Compound; Space group; Case; Method; Result
ordered Ba0.2Ca0.8Te; C2/m, no. 12; conduction electrons; HSE06 + SOC; "highest power factor over relaxation time (300 K) 10 ×10¹⁰ W/(m K² s); highest power factor over relaxation time (600 K) 28 ×10¹⁰ W/(m K² s); highest power factor over relaxation time (900 K) 46 ×10¹⁰ W/(m K² s)"
strontium nickel iridium oxide (Sr3NiIrO6); R-3c, no. 167; -; r²SCAN+U; formation energy -2.23 eV/atom
BPSe4; I-4, no. 82; p-type carriers; r²SCAN + SOC; highest power factor over relaxation time (with a coefficient of at least 100 microvolt per K, 300 K) 2.8 ×10¹⁰ W/(m K² s)
yttrium nickel arsenide (YNi4As2); P4_2/mnm, no. 136; -; r2SCAN; "electron phonon coupling lambda 0.26; three lowest branches share of lambda 12 %; superconducting temperature 0.00 K; superconducting temperature anisotropic 0.00 K; Sommerfeld coefficient with phonon enhancement 14 mJ/(K² mol of formula units); states of both spins at Fermi level 0.65 per eV per atom"